First-principles data

* BaDy2PdO5 (space group P4/mbm, no. 127): r2SCAN one-dimensional r.m.s. amplitude of vibration of barium atoms at 298 K 0.082 Å, one-dimensional r.m.s. amplitude of vibration of dysprosium atoms at 298 K 0.064 Å, one-dimensional r.m.s. amplitude of vibration of palladium atoms at 298 K 0.058 Å, one-dimensional r.m.s. amplitude of vibration of oxygen atoms at 298 K 0.088 Å